At the LDA level, a 5-layer stack of WS2 in AbA CaC BcB AbA BaB stacking (sites lettered from the bottom, anions in capitals) (remark: not checked against measurements; the LDA lacks long-range dispersion) shows an interlayer binding energy per interface of 12.24 meV/Å².
According to LDA, an antiparallel bilayer of WSe2 sliding from AbA BaB to AbA CbC stacking (sites lettered from the bottom, anions in capitals) (remark: not checked against measurements; the LDA lacks long-range dispersion) has an interlayer E_b (AbA BaB) of 13.55 meV/Å².
At the LDA level, a stack of WSe2, MoSe2 and WSe2 (bottom to top) in AbA CaC AcA stacking (sites lettered from the bottom, anions in capitals, strained to a common lattice) (remark: not checked against measurements; the LDA lacks long-range dispersion) shows an interlayer binding energy per interface of 13.15 meV/Å².
According to r2SCAN+rVV10, a parallel bilayer of MoSe2 sliding from AbA BcB to AbA CaC stacking (sites lettered from the bottom, anions in capitals) (remark: not checked against measurements) has an E_b of 21.20 meV/Å², an interlayer sliding barrier of 15.13 meV per unit cell, a sliding energy barrier per unit area of 1.603 meV/Å², an ideal interlayer shear strength of 426 MPa, a 2D elastic coefficient C11 for an individual layer of 121.0 N/m and a 2D elastic coefficient C12 for an individual layer of 28.0 N/m.